Calculated properties

SCAN gives monoclinic SrCaPtLi in Cm (remark: doubtful: it includes the strain energy of another functional's geometry) a formation enthalpy of -0.61 eV/atom.
GGA-PBEsol gives CoNi3Cu2 in Pmn21 a formation enthalpy of 0.07 eV/atom.